Simulation summary

CN$_4$Ti$_5$ (space group I4/m), +0.8% biaxial strain in the (001) plane by PBEsol -> mean atomic volume 9.5 Å^3/atom
cubic HfO2 (space group Fm-3m) by GW (G0W0@PBE) -> theoretical energy band gap 5.33 eV [experiment: HfO2 (amorphous): band gap 5.7 eV (electron energy loss spectroscopy)]
Ge$_2$Re (space group C2/m) by r²SCAN -> bulk modulus 172 GPa
Ag$_3$Hf (space group P6$_3$/mmc) by PBEsol -> mean atomic volume 17.9 Å^3/atom